Computed values

DD-PBE0 gives interstitial H in amorphous In-Ga oxide (In:Ga = 1:2) (180-atom sample no. 2, Fermi level at the conduction band minimum, against ½H2) (remark: a learned potential made the glass; the activation energy is too high, to judge by measurements) an E_f + Em (lowest formation energy, long-range migration barrier), q = +1 of 0.84 eV.